Computed values

ordered Mg₀.₇₅Zn₀.₂₅O (Pm3̄m, no. 221), temperature: 300 by r²SCAN -> κ_L along c at 300 K (r2SCAN-BTE) 22.72 W/mK
Cs3VTe4 (P213) by r2SCAN+rVV10 -> density ρ 4.43 g/cm³, decomposition energy ΔE_d (compound minus competing phases) 32 meV per atom, atomization energy per atom 3.12 eV/atom
dialuminum trisulfide (R3̄c, no. 167) by r²SCAN -> bulk elastic modulus 106 GPa
scandium digermanide (Cmcm, no. 63), (101) surface plane by r²SCAN -> vacuum work function 4.03 eV
FeTi₆SbO₁₆ (P2, no. 3) by derived from displacements and Berry phases for the dielectric response (r2SCAN+U) -> wavenumber of the lowest infrared-active vibration 134 cm-1
Li₂NiO₂ (Immm, no. 71), temperature: 300 by Boltzmann equation in PET-MAD, on a structure that the potential relaxed and DFT didn't -> average κ_L at 300 K (MLIP, BTE) 28.01 W/mK, BTE-calculated κ_latt in the direction of easiest heat flow at 300 K (ML interatomic potential) 50.65 W/mK, phonon thermal conductivity κ_ph in the direction where it is lowest, from the Boltzmann equation with an ML potential at 300 K 14.44 W/mK, ratio of κ_L along the most conductive direction to that along the least conductive at 300 K (Boltzmann transport, ML interatomic potential) 3.51, directionally averaged lattice thermal conductivity κ_L of the isotopically pure crystal at 300 K from the phonon BTE with an ML potential 29.21 W/mK, average phonon linewidth as a percentage of frequency at 300 K from a BTE calculation with a machine learning potential (MLP) 1.32 %
Ba4Al7Ge16 (P-43n) by r²SCAN -> mean atomic volume 23.7 Å^3/atom
dipotassium ferrate (Pnma, no. 62) by HSE06 -> mean atomic volume 16.9 Å^3/atom
Ca₂AgNi₂(AsO₄)₃ (C2/c, no. 15) by r2SCAN+U -> enthalpy of formation -1.85 eV/atom
SrY5P2S4 (P-3m1) by r²SCAN -> photon-energy span of the optically clear window above the lowest-lying plasmon mode 0.46 eV, width of the photon-energy interval showing hyperbolic behaviour 0.00 eV, CIELAB chroma C*_ab 31, L* 35, a* (CIE 1976 L*a*b*) 18, CIELAB yellow-blue coordinate b* -25
Cd₂SnGeP₄ (I4̄, no. 82) by HSE06 -> calculated band gap 1.40 eV
wurtzite CdTe (P63mc), (11-20) surface by r²SCAN -> ionization potential 5.57 eV; vs measured: CdTe (phase not stated): ionisation energy = 5.78 eV (photothreshold)